{"compound": "amorphous InGaZnO4 of low density (5.53 g/cm³)", "system": "O atom (neighbours Ga at 1.98 Å (which has 5 O), Zn at 2.03 Å (4 O), Zn at 2.07 Å (4 O), In at 2.17 Å (6 O); 2.48 Å from the defect) at interstitial H (charge 0; as H on metal; nearest metals Zn at 1.7 Å, Zn at 1.7 Å, Ga at 3.0 Å, Zn at 3.3 Å and In at 3.4 Å)", "method": "r2SCAN", "remark": "a learned potential made the glass; the structure isn't a minimum in HSE06; this form is never the stable one in HSE06", "local s spin magnetization inside the PAW sphere [electrons]": 0.005, "p-projected spin density integrated over the atomic PAW sphere [electrons]": 0.093}